DFT results

crystal, case, theory, remark, result
"Se–Ag pair (neutral atoms, isolated)", "lowest-energy state found, with respect to the isolated atoms", scalar-relativistic r2SCAN, not checked against measurements, potential energy of interaction with the atoms 0.3 Å apart 9748.3 eV; potential energy of interaction with the atoms 0.35 Å apart 6548.4 eV; potential energy of interaction with the atoms 0.4 Å apart 4624.5 eV; potential energy of interaction with the atoms 0.45 Å apart 3288.5 eV; potential energy of interaction with the atoms 0.5 Å apart 2341.0 eV; potential energy of interaction with the atoms 0.6 Å apart 1282.3 eV
conversion of adsorbed NbCl₅ and adsorbed SiI₃ into adsorbed NbCl₄ and adsorbed SiClI₃ on Si-terminated NbSi₂(101̄2), -, harmonic transition-state theory on RPBE//rev-vdW-DF2, "a lower path, on which other bonds change too, may exist; further bonds break past the saddle", "log10(kf/s⁻¹) at 200 °C, per site at unit coverages -1.8; log10(kf/s⁻¹) at 300 °C, per site at unit coverages 0.6; log10(kf/s⁻¹) at 400 °C, per site at unit coverages 2.4; common logarithm of the rate constant of the back reaction in s⁻¹ per site, at 300 °C and unit coverages 4.1"
clean Ru(0001), "reaction Ru(cymene)(chd) → Ru(cymene)* + chd* (Ru(cymene)(chd) = (1,3-cyclohexadiene)(p-cymene)ruthenium) at a full inhibitor layer of (dimethylamino)trimethylsilane (bound by SiMe3(NMe2) → SiC5H14N* + ½ H2; 1.9 per nm²), less one molecule per cell,, 1.57 nm² surface unit cell", rev-vdW-DF2//r2SCAN+rVV10, not checked against measurements, ΔE_rxn (separated reactants → adsorbed products) -1.36 eV
amorphous InGaZnO_x (In/Ga/Zn molar ratio 1/3/2), "O atom (bonded to 2 Ga and 1 Zn; 3.62 Å from the defect) at an O vacancy holding two H (charge +2; as one H on metal and a hydroxyl; the missing O was bonded to 2 In and 1 Ga; nearest metals Ga at 1.9 Å, In at 2.1 Å, In at 2.2 Å, Ga at 3.2 Å and Ga at 3.2 Å)", LAK on r2SCAN geometries, such values missed their lab check; a learned potential made the glass, ¹⁷O QCC (C_Q) 4.97 MHz